DFT (r2SCAN) gives Ti2IrPdCu2In2 (P-4m2) a density of states at the Fermi energy including spin-orbit interaction of 0.56 per eV per atom.
DFT (r2SCAN) predicts that PtCo8Nb3 (#156) has a density of states at the Fermi energy including spin-orbit interaction of 0.97 per eV per atom and a spin-orbit-corrected cohesive energy E_coh of 5.25 eV per atom.